Simulation summary

Formula, Space group, Functional, Remark, Pugh's ratio B/G, vl [km/s], Shear wave velocity [km/s], Average sound speed v_avg [km/s], ΘD [K], Minimum lattice thermal conductivity κ_min [W/m·K]
ordered PdIn₀.₅Ga₀.₅, #194, r2SCAN, "metallic, and in good metals electrons carry most of the heat", 2.82, 4.43, 2.17, 2.44, 282, 0.73
K2Pd(OH)6, R-3, r2SCAN, -, 2.13, 4.43, 2.38, 2.66, 368, 1.1
Ce₂K₂NpS₆, #12, r2SCAN+rVV10, -, 1.63, 3.91, 2.27, 2.52, 242, 0.49
CoPtSe₄, #12, r2SCAN+rVV10, "metallic, and in good metals electrons carry most of the heat", 1.89, 3.69, 2.06, 2.29, 255, 0.61
Cu3Ag, C2/m, r2SCAN, "metallic, and in good metals electrons carry most of the heat", 3.75, 4.44, 1.97, 2.23, 282, 0.85
ordered Mg₀.₅Hg₀.₅Te, #156, r2SCAN+rVV10, -, 3.23, 3.13, 1.46, 1.65, 151, 0.32
C2H8Li2N8O8, C2/c, r2SCAN+rVV10, -, 2.43, 5.36, 2.76, 3.09, 447, 1.4
AuRhS2, R-3m, r2SCAN, -, 3.17, 4.55, 2.14, 2.41, 269, 0.69
CdInSbSe, #160, r2SCAN+rVV10, -, 2.57, 3.61, 1.83, 2.05, 193, 0.40
GaIn₂Rh₂, #71, r2SCAN, "metallic, and in good metals electrons carry most of the heat", 2.45, 4.67, 2.40, 2.69, 308, 0.78
Rh₃Zn₂, #123, r2SCAN, "metallic, and in good metals electrons carry most of the heat", 2.48, 5.44, 2.79, 3.12, 391, 1.1
As₂CaPd₅Sr, #123, r2SCAN, "metallic, and in good metals electrons carry most of the heat", 1.96, 3.43, 1.89, 2.11, 235, 0.57
Ir₂MnRh, #123, r2SCAN, "metallic, and in good metals electrons carry most of the heat", 1.81, 5.32, 3.00, 3.34, 414, 1.1
Nb₂Rh₉Ti, #123, r2SCAN, "metallic, and in good metals electrons carry most of the heat", 1.72, 6.49, 3.71, 4.12, 506, 1.3
BaCu2F8, C2, r2SCAN, -, 1.88, 3.55, 1.98, 2.20, 266, 0.69
Al₄Zn₂Zr₃, #12, r2SCAN, "metallic, and in good metals electrons carry most of the heat", 1.34, 6.56, 4.01, 4.43, 507, 1.2
Cu₂GdO₄Y, #164, r2SCAN, -, 3.67, 5.42, 2.42, 2.74, 325, 0.91
Al₂As₄Sr₃, #58, r2SCAN+rVV10, -, 1.56, 4.57, 2.69, 2.98, 296, 0.62
C13H12N4O, P21, r2SCAN+rVV10, -, 3.14, 3.45, 1.63, 1.84, 260, 0.85
silicon(IV) sulfide (SiS₂), #14, r2SCAN+rVV10, -, 1.72, 3.88, 2.22, 2.47, 259, 0.57
Cs2Li3I5, C2/m, r2SCAN+rVV10, -, 1.99, 2.42, 1.33, 1.48, 131, 0.25
Mg14MnSn, Amm2, r2SCAN, "metallic, and in good metals electrons carry most of the heat", 1.72, 5.56, 3.18, 3.53, 376, 0.85
GeSnY, #63, r2SCAN, "metallic, and in good metals electrons carry most of the heat", 1.56, 4.49, 2.64, 2.93, 303, 0.66
CaYAgTe3, P21/m, r2SCAN+rVV10, -, 2.19, 3.39, 1.81, 2.02, 194, 0.41
Cu2MnSe4, Imma, r2SCAN, "metallic, and in good metals electrons carry most of the heat", 3.28, 3.97, 1.85, 2.08, 230, 0.58
In8Bi3, C2/m, r2SCAN+rVV10, "metallic, and in good metals electrons carry most of the heat", 6.98, 2.45, 0.85, 0.97, 95, 0.25
Mg4HfTa3N8, R-3m, r2SCAN, "metallic, and in good metals electrons carry most of the heat", 1.40, 6.93, 4.20, 4.64, 629, 1.8
Ga₆MnY₂, #225, r2SCAN, "metallic, and in good metals electrons carry most of the heat", 1.87, 4.67, 2.61, 2.91, 327, 0.79
InAsF6, R-3, r2SCAN, -, 2.82, 2.63, 1.29, 1.45, 174, 0.47
Nd₃O₇Ta, #63, r2SCAN, -, 1.71, 5.73, 3.28, 3.65, 447, 1.2
S₇Tb₅, #12, r2SCAN, "metallic, and in good metals electrons carry most of the heat", 2.02, 4.77, 2.60, 2.90, 303, 0.68
Cs₂F₅Mn, #123, r2SCAN+U, -, 1.79, 3.19, 1.80, 2.00, 214, 0.49